When SiHC(CH₃)(NCH₃)₂ on Ni(111) is calculated with rev-vdW-DF2 (remark: some starts fell apart, so it may be short-lived), the shortest bond from adsorbate N to surface Ni is 1.94 Å, the shortest bond from adsorbate Si to surface Ni is 2.15 Å, the longest C-N bond length within the adsorbate is 1.49 Å, the C-C bond length within the adsorbate is 1.52 Å, the C-Si bond length within the adsorbate is 2.04 Å and the Si-H bond length within the adsorbate is 1.51 Å.